DFT results

1. InGaPSb (Pmm2), on the lattice of InGaAsSb: N12 lowest optical-branch frequency at the BZ center (negative for an imaginary mode) 40.24 cm^-1
2. Ca2Li3 (P-3m1): PET-MAD-S 1.6 (machine-learned potential) lowest optical-branch frequency at the BZ center (negative for an imaginary mode) 101.2 cm^-1
3. germanium disulphide (P3121), +0.75% biaxial strain parallel to (0001): HISS lowest optical-branch frequency at the BZ center (negative for an imaginary mode) 53.05 cm^-1
4. Co2AlGe2 (P-3m1): HSEsol+SOC lowest optical-branch frequency at the BZ center (negative for an imaginary mode) 163.5 cm^-1
5. CoNi2Cd3 (P4/mmm): PBEsol lowest optical-branch frequency at the BZ center (negative for an imaginary mode) 100.4 cm^-1
6. SnPtS2TeSe (C2/m), uniaxial strain ∥ [010]: -2.4%: rVV10 lowest optical-branch frequency at the BZ center (negative for an imaginary mode) 60.32 cm^-1
7. Ga4AlP2As3 (R3m), -1.5% biaxial strain parallel to (0001): PBEsol lowest optical-branch frequency at the BZ center (negative for an imaginary mode) 44.50 cm^-1
8. WAl (Cmcm): PBEsol lowest optical-branch frequency at the BZ center (negative for an imaginary mode) -39.27 cm^-1
9. IrRh2Zn (Cmmm): r²SCAN lowest optical-branch frequency at the BZ center (negative for an imaginary mode) 69.37 cm^-1
10. Ga2AlBP4 (P-42m): PBEsol lowest optical-branch frequency at the BZ center (negative for an imaginary mode) 103.4 cm^-1
11. MgZnO2 (C2/m), at 5 GPa: PBEsol lowest optical-branch frequency at the BZ center (negative for an imaginary mode) 143.0 cm^-1, orientation-averaged phonon thermal conductivity at 300 K 10.93 W/m-K, isotopically pure lattice thermal conductivity κ_pure at 300 K, averaged over x, y and z 11.14 W/m-K
12. Sn3Ge8Pb (P3m1), -2.25% biaxial strain parallel to (11-20): r²SCAN lowest optical-branch frequency at the BZ center (negative for an imaginary mode) 24.83 cm^-1
13. Pb4GeSn3 (Amm2), -2.4% biaxial strain parallel to (010): PET-MAD-S 1.6 (machine-learned potential) lowest optical-branch frequency at the BZ center (negative for an imaginary mode) 16.87 cm^-1
14. Cd7HgS8 (P3m1): PET-MAD-S 1.6 (machine-learned potential) lowest optical-branch frequency at the BZ center (negative for an imaginary mode) 16.58 cm^-1, orientation-averaged phonon thermal conductivity at 300 K 3.517 W/m-K, κ_lat ⊥ c at 300 K 4.234 W/m-K, κL along the c axis at 300 K 2.081 W/m-K, isotopically pure lattice thermal conductivity κ_pure at 300 K, averaged over x, y and z 3.615 W/m-K
15. Al2SbAs (P4/mmm), uniaxial strain ∥ [110]: -1.2%: HSE06 (remark: doubtful) lowest optical-branch frequency at the BZ center (negative for an imaginary mode) -111.7 cm^-1
16. AgSnGaF6 (P312): r²SCAN lowest optical-branch frequency at the BZ center (negative for an imaginary mode) -55.64 cm^-1, average high-frequency dielectric constant 2.912, long-wavelength index of refraction (isotropic average) 1.706, birefringence n∥ − n⊥ relative to the optic axis -0.015